{"formula": "InYN2", "sg": "#166", "xc": "r2SCAN meta-GGA", "formation enthalpy [eV atom⁻¹]": -0.95}
{"formula": "RhLu3O6", "sg": "#14", "case": "(010) slab", "xc": "r²SCAN+rVV10", "surface energy σ [J/m^2]": 1.81}
{"formula": "Sn2V6C", "sg": "#164", "xc": "DFT (PBEsol)", "bulk modulus K [GPa]": 169}
{"formula": "WIn2O3", "sg": "#2", "case": "spin-restricted", "xc": "r2SCAN meta-GGA", "formation enthalpy [eV atom⁻¹]": -1.53}